Computed values

Q: What does PBE+D3(BJ) give for In8Se5S3 [P3m1]?
A: The hole mass (harmonic mean over directions) is 0.165 m_e.

Q: What does r²SCAN give for Pb3Zr2O7 [I4/mmm] (under 6 GPa pressure)?
A: The hole mass (harmonic mean over directions) is 0.538 m_e.

Task: estimate the r²SCAN result for Mg3Zr2O7 [Cmc21] (remark: doubtful).
Answer: hole mass (harmonic mean over directions) 2.691 m_e

Task: estimate the PBEsol result for BaSrZr2O6 [Imm2] (-3% equibiaxial strain in (010)) (remark: doubtful).
Answer: hole mass (harmonic mean over directions) 2.243 m_e and energy relative to the unstrained cell 30.71 meV/atom

Task: estimate the SCAN result for ScInN2 [Pmm2] (-0.75% equibiaxial strain in (001)) (remark: doubtful).
Answer: hole mass (harmonic mean over directions) 0.743 m_e

Task: estimate the PBE result for matlockite-type BaFI (uniaxial [110] strain of -0.75%) (remark: doubtful).
Answer: hole mass (harmonic mean over directions) 1.007 m_e

Task: estimate the r²SCAN result for WSSe [P-6m2] (+2% equibiaxial strain in (0001)).
Answer: hole mass (harmonic mean over directions) 0.615 m_e

Q: What does PBE give for Ba2AlNbO6 [P4/mmm] (remark: doubtful)?
A: The hole mass (harmonic mean over directions) is 1.496 m_e.

Task: estimate the r²SCAN result for Zn4TeSSe2 [P3m1] (-1% equibiaxial strain in (0001)).
Answer: hole mass (harmonic mean over directions) 0.322 m_e, energy relative to the unstrained cell 1.925 meV/atom and mean in-plane stress, positive in tension -1.297 GPa

Q: What does r²SCAN give for AlBNAs [R3m]?
A: The hole mass (harmonic mean over directions) is 0.300 m_e.

Task: estimate the PBEsol result for Na3SbO4 [P-43n] (-2% biaxial strain in the (111) plane).
Answer: hole mass (harmonic mean over directions) 2.954 m_e, energy relative to the unstrained cell 1.418 meV/atom and mean in-plane stress, positive in tension -0.704 GPa

Task: estimate the SCAN result for SnSiSe4 [C2].
Answer: hole mass (harmonic mean over directions) 1.036 m_e

Q: What does PBE+D3(BJ) give for Ga4Se3S [P3m1] (+2% biaxial strain in the (0001) plane, other dimensions held)?
A: The hole mass (harmonic mean over directions) is 0.225 m_e, the energy relative to the unstrained cell is 6.369 meV/atom and the mean in-plane stress, positive in tension is 2.248 GPa.

Task: estimate the PBE result for SiO2 [I4/mmm] (+1.5% biaxial strain in the (001) plane) (remark: doubtful).
Answer: hole mass (harmonic mean over directions) 1.616 m_e

Q: What does PBE give for NaF [Pm-3m] (remark: doubtful)?
A: The hole mass (harmonic mean over directions) is 2.696 m_e.

Experimentally, TiO2 (anatase, I41/amd) has a hole mass of 0.8 m_e.
Q: What does LDA give for columbite TiO2?
A: The hole mass (harmonic mean over directions) is 1.453 m_e.

As measured, unstrained SiC (3C, F-43m) has a hole mass of 0.45 m_e.
Task: estimate the PBE result for 3C-SiC [F-43m] (+1.5% biaxial strain in the (001) plane).
Answer: hole mass (harmonic mean over directions) 0.513 m_e

Task: estimate the PBE result for Sr2YTaO6 [Amm2] (remark: doubtful).
Answer: hole mass (harmonic mean over directions) 0.872 m_e

Q: What does r²SCAN+D3(BJ) give for moschelite (HgI) [I4/mmm] (under 3 GPa pressure)?
A: The hole mass (harmonic mean over directions) is 0.370 m_e.

Task: estimate the PBE+D3(BJ) result for Zn2SnGeN4 [Pc].
Answer: hole mass (harmonic mean over directions) 0.312 m_e

Task: estimate the PBEsol+D3 result for NaCuH2O2 [C2].
Answer: hole mass (harmonic mean over directions) 2.678 m_e

Task: estimate the PBEsol result for a 2D form of SnGeBi4Se8.
Answer: hole mass (harmonic mean over directions) 0.469 m_e

Task: estimate the vdW-DF-C09 result for WMoO6 [Pmc21].
Answer: hole mass (harmonic mean over directions) 1.687 m_e

Task: estimate the r²SCAN result for TaVO5 [P21/m] (under 3 GPa pressure).
Answer: hole mass (harmonic mean over directions) 2.311 m_e